Calculated properties

## dicobalt diphosphate(110) surface [C2/m], 15.0-Å-thick slab
r2SCAN+rVV10 results
computed band gap: 1.5 eV